We ran DFT (r2SCAN) on PbAuAsO4 in P2/c and found that its E_form is -1.13 eV per atom.
When Y2Pd2Au in P4/mbm is calculated with DFT (r2SCAN), the E_form is -0.91 eV per atom.
We ran r2SCAN+rVV10 on Ag6BiBr12 (silver bismuth bromide) in R-3, #148 and found that its E_form is -0.38 eV per atom.
We ran DFT (r2SCAN) on Pd5SbAs in P4/mmm, #123 and found that its E_form is -0.40 eV per atom.
We ran DFT (r2SCAN) on FeRh4Pt5 in Pmmm and found that its E_form is -0.09 eV per atom.
We ran DFT (r2SCAN) on FrF2 (francium fluoride) in I4/mmm, #139 and found that its E_form is -1.99 eV per atom.
We ran r2SCAN+rVV10 on TlAg2CdCl8 (thallium silver cadmium chloride) in P2/m, #10 and found that its E_form is -0.92 eV per atom.
We ran DFT (r2SCAN) on Na2CdPtO4 (sodium cadmium platinum oxide) in P2/m, #10 and found that its E_form is -1.27 eV per atom.
When Lu15ZrO24 in C2 is calculated with DFT (r2SCAN), the E_form is -3.80 eV per atom.
When CaPH in P21/m, #11 is calculated with DFT (r2SCAN), the E_form is -0.87 eV per atom.
When Ba8Sb3AsBr4 in R-3m, #166 is calculated with r2SCAN+rVV10, the E_form is -1.81 eV per atom.
We ran DFT (r2SCAN) on Sc2Zn6Si3 (scandium zinc silicide) in P-62m, #189 and found that its E_form is -0.29 eV per atom.
We ran r2SCAN+rVV10 on K2ThBr2Cl4 in I4/mmm and found that its E_form is -2.26 eV per atom.
When Pb4GdSb3O13 in R3m, #160 is calculated with DFT (r2SCAN), the E_form is -1.78 eV per atom.
We ran DFT (r2SCAN) on Pd2CrSe4 (palladium chromium selenide) in P4122, #91 and found that its E_form is -0.49 eV per atom.
We ran DFT (r2SCAN) on Sc4Nb2C3Bi3 in C2/c, #15 and found that its E_form is -0.64 eV per atom.
We ran r2SCAN+rVV10 on Hf(BH4)4 in P-43m, #215 and found that its E_form is -0.20 eV per atom.
We ran DFT (r2SCAN) on intermetallic YNiSn2 in Immm, #71 and found that its E_form is -0.57 eV per atom.
When CuAl2Se3S in P1, #1 is calculated with DFT (r2SCAN), the E_form is -0.78 eV per atom.
We ran r2SCAN+rVV10 on Ba2MgIn2As4 in C2/m and found that its E_form is -0.88 eV per atom.
When RbBeSnCl5 (rubidium beryllium tin chloride) in C2/c, #15 is calculated with r2SCAN+rVV10, the E_form is -1.64 eV per atom.
We ran DFT (r2SCAN) on intermetallic Co3Ir5 in Cmmm, #65 and found that its E_form is 0.06 eV per atom.
We ran DFT (r2SCAN) on La5CoGe2 (lanthanum cobalt germanide) in Pnma, #62 and found that its E_form is -0.60 eV per atom.
When intermetallic La11Pt4Ga9 in Cmmm, #65 is calculated with DFT (r2SCAN), the E_form is -0.85 eV per atom.